Simulation summary

We ran r2SCAN meta-GGA on Cu2PtS4 (Imma) and found that its CIELAB lightness is 71, its CIELAB a* is 1, its CIELAB b* is -3 and its CIELAB chroma C* is 3.

We ran r²SCAN+U on vanadium(II) oxide (Pmmn) and found that its avg. Bader vol. (V) is 9.3 Å3 and its avg. Bader vol. (O) is 10.7 Å3.

When Fe4RhIr (C2/m) is calculated with r²SCAN + spin-orbit coupling, the magnetocrystalline anisotropy K is 2.76 MJ/m³, the magnetocrystalline anisotropy (MCA) is 0.33 meV per magnetic atom, the anisotropy field is 3.3 T, the magnetic hardness parameter is 0.88, the upper bound on (BH)_max is 889 kJ/m³ and the net spin magnetization is 2.11 T.

We ran r2SCAN meta-GGA on La4InSnO (Cmcm) and found that its shortest La–O bond length is 2.47 Å, its shortest La–In bond length is 3.20 Å and its shortest La–Sn bond length is 3.38 Å.

When LiScPtSi (F-43m) is calculated with r2SCAN meta-GGA, the cell volume per atom is 14.7 Å3/atom.

When Sc6As2P3Te (C2/m) is calculated with r2SCAN meta-GGA, the Fermi-level density of states is 0.19 per eV per atom.

When KTlIn2I4 (P2/m) is calculated with r²SCAN+rVV10, the number of 3p electrons per potassium atom in filled states is 6.0, the centroid of the occupied K 3p PDOS (E_VBM = 0) is -13.87 eV, the number of 6s electrons per thallium atom in filled states is 2.0, the centroid of the occupied Tl 6s PDOS (E_VBM = 0) is -4.78 eV, the number of 6p electrons per thallium atom in filled states is 1.0 and the number of 5s electrons per indium atom in filled states is 2.0.

We ran r²SCAN+rVV10 on BaMn4Sb12 (Im-3) and found that its volume scaling exponent of the magnetic moment is 1.15 and its bulk modulus is 42.0 GPa.

When Rb2NpF8 (I4/mmm) is calculated with r2SCAN meta-GGA, the density-of-states mass of conduction electrons is 30 m0, the CB effective density of states at 300 K is 4e+21 per cm³, the gap to the next-higher conduction band in the same spin channel is 0.00 eV, the separation between the spin-up and spin-down conduction band minima is 0.76 eV, the hole DOS mass mdh is 18 m0 and the Nv at 300 K is 1.9e+21 per cm³.

When holmium hydride oxide (F-43m) is calculated with r2SCAN meta-GGA, the avg. Bader charge (Ho) is 2.10 e, the avg. Bader charge (O) is -1.42 e and the avg. Bader charge (H) is -0.69 e.

We ran r²SCAN+rVV10 on NbPdTe5 (Pnma) and found that its number of 4d electrons per palladium atom in filled states is 9.2, its palladium 4d band centre (filled states only, Fermi level at zero) is -3.73 eV, its number of 4d electrons per niobium atom in filled states is 4.3, its niobium 4d band centre (filled states only, Fermi level at zero) is -2.76 eV, its number of 5s electrons per tellurium atom in filled states is 1.8 and its tellurium 5s band centre (filled states only, Fermi level at zero) is -11.45 eV.

We ran r²SCAN+U+rVV10 on GdCrBr6 (C2) and found that its cell volume per atom is 30.7 Å3/atom.

We ran r²SCAN+rVV10 on Sn3Se4 (R-3m) and found that its bulk modulus B is 39 GPa.

When Ni2Al5 (P63/mmc) is calculated with r2SCAN meta-GGA, the unscreened intraband plasma energy is 3.88 eV, the smallest principal value of unscreened ħω_p is 3.61 eV, the lowest volume plasmon energy Ep is 17.41 eV, the fraction of incident sunlight absorbed by an opaque specimen is 37 %, the luminous transmittance of a 10 nm thick film is 13 % and the energy width ΔE of the hyperbolic window is 0.00 eV.

When Ag2HgRhF8 (P2/m) is calculated with r2SCAN meta-GGA, the magnetic moment at the Ag site is 0.16 Bohr magnetons and the magnetic moment at the Rh site is 0.32 Bohr magnetons.

When americium trichloride (P63/m) is calculated with r2SCAN meta-GGA, the EFG Vzz (Cl) is -5.21 ×10²¹ V/m², the chlorine electric field gradient (EFG) asymmetry parameter is 0.73, the magnitude of the Cl quadrupole coupling constant is 10.3 MHz and the highest nuclear quadrupole resonance frequency of chlorine is 5.58 MHz.